{"formula": "reaction Ir(C2H4)2(acac)* → Ir(C2H4)2* + acac* on Ir(211) precovered with 4.4 Al per nm²", "case": "1.82 nm² cell, acac: acetylacetonate", "xc": "optB88-vdW//rev-vdW-DF2", "remark": "the same calculation in rev-vdW-DF2 missed its lab check on clean surfaces' barriers; the barrier may be far too high, as the path may not begin at the reactant's lowest pose; no saddle was found on the path; the clean surface's value is doubtful", "peak energy shift ΔE_peak vs. the clean surface (proposed path, gas-referenced energies) [eV]": 0.00}
{"formula": "bare W(110)", "case": "band of the antisymmetric W-O stretch of O bonded to Mo and two W (one mode per cell) at the reacting site before the step MoO2Cl* → MoO2* + Cl* (earlier: MoO2Cl2 dissociates at its bond to Cl), 1.1 nm² cell", "xc": "DFT-PBEsol", "remark": "such values missed their lab check in r2SCAN+rVV10; other bonds also changed, which the equation doesn't show", "ν̃_harm [1/cm]": 326}